DFT results

We ran DFT-PBEsol on the (11-20) surface of hexagonal-diamond Ge in P63/mmc (4.0 Å film, hydrogen-capped) and found that its distance between the film's outermost nuclei other than H is 1.927 Å and its shortest distance between two atoms other than H is 2.426 Å. When the elemental silicon-III(110) surface (7.0 Å film, hydrogen-capped) is calculated with DFT-r2SCAN, the distance between the film's outermost nuclei other than H is 6.786 Å and the shortest distance between two atoms other than H is 2.301 Å. We ran DFT-PBEsol on the SiGe(100) surface in Imm2, no. 44 (5.9 Å film, hydrogen-capped) and found that its distance between the film's outermost nuclei other than H is 3.904 Å and its shortest distance between two atoms other than H is 2.342 Å. When the (110) surface of alpha-Sn in Fd-3m (9.2 Å film, hydrogen-capped) is calculated with DFT-PBEsol, the distance between the film's outermost nuclei other than H is 6.811 Å and the shortest distance between two atoms other than H is 2.799 Å. When the (110) surface of 3C-SiC in F-43m (9.2 Å film, hydrogen-capped) is calculated with DFT-r2SCAN, the distance between the film's outermost nuclei other than H is 7.669 Å and the shortest distance between two atoms other than H is 1.864 Å. When the SnSi₃(010) surface in Fmm2, no. 42 (14.4 Å film, hydrogen-capped) is calculated with DFT-PBEsol, the distance between the film's outermost nuclei other than H is 13.10 Å and the shortest distance between two atoms other than H is 2.356 Å. When the SnSi₂Ge₃(112̄0) surface in P3m1, no. 156 (8.0 Å film, hydrogen-capped) is calculated with DFT (LDA), the distance between the film's outermost nuclei other than H is 6.395 Å and the shortest distance between two atoms other than H is 2.366 Å. When a (101̄0)-oriented surface of lonsdaleite (carbon) in P6₃/mmc, no. 194 (8.7 Å film, hydrogen-capped) is calculated with DFT-PBEsol, the distance between the film's outermost nuclei other than H is 7.173 Å and the shortest distance between two atoms other than H is 1.525 Å. We ran DFT-PBEsol on the zinc-blende SnGe(110) surface (8.6 Å film, hydrogen-capped) and found that its distance between the film's outermost nuclei other than H is 6.395 Å and its shortest distance between two atoms other than H is 2.623 Å. We ran DFT-r2SCAN on the Ge₂Si(100) surface in Imma, no. 74 (4.0 Å film, hydrogen-capped) and found that its distance between the film's outermost nuclei other than H is 2.020 Å and its shortest distance between two atoms other than H is 2.336 Å. We ran DFT-PBE on the Ge₂Si₃(100) surface in C2/m, no. 12 (5.7 Å film, hydrogen-capped) and found that its distance between the film's outermost nuclei other than H is 4.556 Å and its shortest distance between two atoms other than H is 2.354 Å.